(110)-oriented orthorhombic LiSi2N3 surface [Cmc2_1, orthorhombic], 13.8 Å thick layer by LAK => E_vac − E_VBM 5.81 eV
CdZnO2 [P3m1], (11-20) surface, 5.1 Å film by DFT-PBEsol => E_vac − E_CBM 4.69 eV
BNbO4 [I41/amd] by DFT-PBE (remark: doubtful) => conduction-band effective mass 5.90 m_0
rhombohedral Sc2O3 [R-3c, rhombohedral] by WC => theoretical energy band gap 4.09 eV; vs observed: Sc2O3 (Ia-3): band gap 6.0 eV (approximate)
Sc3In, (111) surface slab, t ≈ 8 Å, outermost In atoms replaced with Cd by DFT-PBEsol => average DOS within approximately ±0.2 eV of the Fermi level 1.655 states/eV per atom
MgSiO3 [C2/m], (100) surface, 20.7 Å film by DFT-PBEsol => E_vac − E_CBM 3.27 eV
monoclinic TaVSb2O10 [Cm, monoclinic] by DFT-PBEsol => average volume per atom 13.2 A^3/atom
hexagonal CaFCl [P6_3/mmc, hexagonal], Sc_Ca, 1 out of 8 by DFT-r2SCAN => energy of substitution 2.13 eV
(10-10)-oriented InN surface, 12.4 Å thick layer by DFT-PBE => E_vac − E_VBM 5.14 eV
BaTlSiH [P3m1], (11-20) surface, 6.8 Å film by HSE06@PBE => E_vac − E_VBM 4.00 eV
(110)-oriented zincblende SiGe surface [F-43m, cubic], 4.0 Å film with H-terminated surfaces by DFT-HSE06 => E_vac − E_CBM 2.55 eV
(11-20)-oriented rhombohedral SrPbF4 surface [R-3m, rhombohedral], 8.4 Å thick layer by DFT (LDA) => E_vac − E_CBM 1.98 eV
trigonal Zn6SSe3Te2 [P3m1, trigonal], V_Zn^{0} (site 5 of 6), relative to the pure elements, supercell of 36 atoms by MACE-MPA-0+D3(BJ) (machine-learned potential) => ΔE_f 2.59 eV
diamond-cubic Ge [Fd-3m], Si substituting for Ge, 1 in 54 by DFT-PBE => lattice parameter along the a axis 5.762 Å, avg. dopant–NN distance (4 neighbors) 2.454 Å, relative change in mean atomic volume -0.328 %
hexagonal WMo2C3 [P-6m2, hexagonal], Nb_Mo, dopant: Nb, 25% by rSCAN => average DOS within approximately ±0.4 eV of the Fermi level 0.283 states/eV per atom
Pb4SnSe5 [I4/mmm], (110) surface, 12.1 Å film by vdW-DF-cx => E_vac − E_CBM 3.46 eV
rhombohedral MgGeTi2O6 [R3, rhombohedral], V_Mg^{0}, supercell of 40 atoms by DFT-PBE => theoretical maximum gap around the Fermi energy 1.282 eV, theoretical energy separation between the highest filled and lowest empty states 1.280 eV
rhombohedral ZrNbCN [R3m, rhombohedral], V_Zr^{0}, relative to the pure elements, supercell of 28 atoms by DFT (LDA) => ΔE_f 4.79 eV
C16 Al2Cu, V_Cu^{0}, supercell of 24 atoms by SCAN => average DOS within approximately ±0.4 eV of the Fermi level 0.353 states/eV per atom
SnGe3 [Pmn21] by DFT (LDA) => average DOS within approximately ±0.4 eV of the Fermi level 0.064 states/eV per atom
AuCuSn2 [P-3m1], (11-20) surface, 6.3 Å film by DFT-PBE => work function φ 4.44 eV
orthorhombic NiGe [Pnma], (010) surface, 7.0 Å film by DFT-PBEsol => average DOS within approximately ±0.4 eV of the Fermi level 0.550 states/eV per atom
Hf2Te3S3 [Pm], sheet, 2 layers by DFT (LDA) (remark: doubtful) => average DOS within approximately ±0.2 eV of the Fermi level 0.166 states/eV per atom
scotlandite (PbSO3), (010) face, 8.0 Å thick layer by PET-OMat-S (machine-learned potential) => surface formation energy 0.37 J/m2
HfTe2, two-dimensional crystal by DFT (LDA) (remark: doubtful) => work function φ 4.85 eV
hexagonal SbNbS4 [P-6m2, hexagonal], Mo_Nb, 1 out of 4 by PBE+D3(BJ) => energy of substitution 0.83 eV
trigonal TaNbCN [P3m1, trigonal], Ti_Ta, 1 out of 9 by PET-OMAD-S (machine-learned potential) => energy of substitution -0.73 eV
(10-10)-oriented rhombohedral NiPt surface [R-3m, rhombohedral], 5.5 Å thick layer by DFT-PBE => work function φ 5.10 eV
(110)-oriented tetragonal NaBi surface [P4/mmm, tetragonal], 7.2 Å thick layer by DFT-PBEsol => work function φ 3.78 eV
(001)-oriented monoclinic NiWO4 surface [P2/c, monoclinic], 5.0 Å thick layer by revPBE (remark: doubtful: it includes the strain energy of another functional's geometry) => surface formation energy 0.77 J/m2
(0001)-oriented beta-Si3N4 surface, 4.4 Å thick layer by GLLB-SC => theoretical energy band gap 3.34 eV; vs observed: bulk Si3N4 (amorphous): band gap 5.0 eV (stoichiometric)
ZnCdHfGeO6 [R3] by MACE-MPA-0+D3(BJ) (machine-learned potential) => E_form -2.21 eV per atom